Simulation summary

compound	symmetry	theory	result
orthorhombic BaCaPt$_{10}$	Pmmm	r2SCAN	NN Pt–Pt separation 2.65 angstrom; distance between the nearest calcium and platinum atoms 3.07 angstrom; distance between the nearest barium and platinum atoms 3.20 angstrom
tetragonal Ca$_3$Mg$_4$Sr	P4/mmm	r2SCAN	distance between the nearest calcium and magnesium atoms 3.43 angstrom; distance between the nearest strontium and magnesium atoms 3.55 angstrom
orthorhombic CaLi$_2$Mg$_{10}$	Fmmm	r2SCAN	NN Li–Li separation 2.89 angstrom; NN Mg–Mg separation 2.89 angstrom; distance between the nearest lithium and magnesium atoms 2.94 angstrom; distance between the nearest calcium and magnesium atoms 3.64 angstrom
orthorhombic Sc$_2$Zn$_3$Zr$_3$	Immm	r2SCAN	distance between the nearest scandium and zinc atoms 2.82 angstrom; distance between the nearest zirconium and zinc atoms 2.87 angstrom
monoclinic Cu$_3$Pt$_6$Ti	P2$_1$/m	r2SCAN	distance between the nearest platinum and copper atoms 2.59 angstrom; distance between the nearest titanium and platinum atoms 2.62 angstrom
orthorhombic BiSc$_6$Si$_2$	Immm	r2SCAN	NN Si–Si separation 2.40 angstrom; distance between the nearest scandium and silicon atoms 2.68 angstrom; distance between the nearest scandium and bismuth atoms 3.03 angstrom
cubic CuHfPdRh	F$\bar{4}$3m	r2SCAN	distance between the nearest hafnium and palladium atoms 2.70 angstrom; distance between the nearest hafnium and rhodium atoms 2.70 angstrom; distance between the nearest rhodium and copper atoms 2.70 angstrom
omega-Hf	-	r2SCAN	NN Hf–Hf separation 2.87 angstrom
monoclinic C$_3$Ga$_3$Ta$_2$Ti$_4$	C2/c	r2SCAN	distance between the nearest titanium and carbon atoms 2.11 angstrom; distance between the nearest tantalum and carbon atoms 2.13 angstrom; distance between the nearest titanium and gallium atoms 2.79 angstrom
Cr2P	P-62m	r2SCAN	distance between the nearest chromium and phosphorus atoms 2.36 angstrom
trigonal CI$_2$Sc$_2$	P$\bar{3}$m1	r²SCAN+rVV10	distance between the nearest scandium and carbon atoms 2.41 angstrom; distance between the nearest scandium and iodine atoms 2.93 angstrom
monoclinic As$_2$Au$_2$KNa$_3$	Pm	r2SCAN	distance between the nearest gold and arsenic atoms 2.50 angstrom; distance between the nearest sodium and arsenic atoms 2.98 angstrom; distance between the nearest potassium and arsenic atoms 3.17 angstrom